Simulation summary

ordered InSb<sub>0.125</sub>As<sub>0.875</sub> (F-43m), Va<sub>Sb</sub><sup>0</sup> center, antimony chemical potential at its upper limit; r2SCAN+rVV10; formation enthalpy 2.4 eV
double perovskite Eu<sub>2</sub>HoTaO<sub>6</sub>, Va<sub>O</sub><sup>0</sup> center, 4e site (0.17, 0.03, 0.26), under O-rich conditions; DFT (r2SCAN); formation enthalpy 6.9 eV
Bi2Fe4O9 (Pbam), neutral Bi vacancy, Bi-rich; r2SCAN+U; formation enthalpy 6.6 eV
CaAl2O4 (P63), neutral Al vacancy, site 6c at 0.02 0.34 0.7, Al-rich; DFT (r2SCAN); formation enthalpy 12.0 eV